DFT results

When the cesium hexachlorogermanate (1 1 0) surface (Fm-3m) (2 Cl termination above Cs2GeCl2, from the bulk band edges) is calculated with HSE06, the IP is 8.0 eV.
When the NaH2AsO4·H2O (1 0 -1) surface (P2_1/m) (O termination above H and H, from the bulk band edges) is calculated with HSE06, the IP is 9.0 eV.
When the (100) surface of Gd2OSe2 (Pnma) (ending in Se over Gd, from the bulk band edges) is calculated with r2SCAN, the IP is 5.2 eV.
When the CaLaFe2O6 (0 1 0) surface (Pmn2_1) (2 O termination above Ca, from the bulk band edges) is calculated with r2SCAN, the IP is 5.4 eV.
We ran r2SCAN on the M'-lutetium tantalate (1 0 -1) surface (P2/c) (O termination above LuTaO2, from the bulk band edges) and found that its IP is 7.5 eV.
We ran HSE06 on the Ba4Hf3O10 (1 0 0) surface (I4/mmm) (Ba4Hf3O10 termination above Ba4Hf3O10, from the bulk band edges) and found that its IP is 5.3 eV.
We ran HSE06 on the Ag2CuPS4 (0 0 1) surface (I-4) (Cu (out of AgCu) termination above 2 S, from the bulk band edges) and found that its IP is 5.8 eV.
We ran r2SCAN on the (010) surface of InNbO4 (P2/c) (ending in 2 O over In, from the bulk band edges) and found that its IP is 7.2 eV.